Computed values

Compound  Symmetry  System  Theory  Remark  Isotropic hyperfine coupling constant of ⁶⁷Zn [MHz]  ⁶⁷Zn dipolar hyperfine coupling T (A∥ = a_iso + 2T) [MHz]
InGaZnO4  P2/m  lithium–nitrogen defect pair (Li_Zn–N_O), Ga and Zn ordered in rows, charge -1, spin 1/2, on the O site with 2 Ga and 2 Zn at a mean 2.03 Å, about Cs symmetry, nucleus: Zn with 1 N at 1.96 Å and 3 O at 1.98 to 2.05 Å, 1.96 Å from the atom with the most spin  PBEsol on HSE06 geometries  the isotropic part lacks core polarization  -25.7  -1.96
wurtzite ZnO  P63mc  In on Zn's site next to a vacancy of Zn, charge 0, spin 1/2, about C1 symmetry, nucleus: Zn with 4 O at 1.96 to 1.98 Å, 4.8 Å from the atom with the most spin  r2SCAN on HSE06 geometries  the isotropic part lacks core polarization  -3.54  0.46
diamond cubic Si  -  zinc–carbon defect pair (Zn_Si–C_i), charge -1, spin 1/2, about C2v symmetry, nucleus: Zn with 1 C at 1.94 Å and 2 Si at 2.29 Å, part of the defect, 1.94 Å from the atom with the most spin  PBEsol on HSE06 geometries  a lower, rearranged state exists; the isotropic part lacks core polarization  -13.1  -2.43